DFT results

PET-OMat-S (machine-learned potential) predicts that a 2D form of Ga3Te2S (remark: doubtful: the cell and its end members may not have kept one structure) has a mixing enthalpy ΔH_mix with respect to GaS and GaTe in the same 2D structure of 10.89 meV per atom.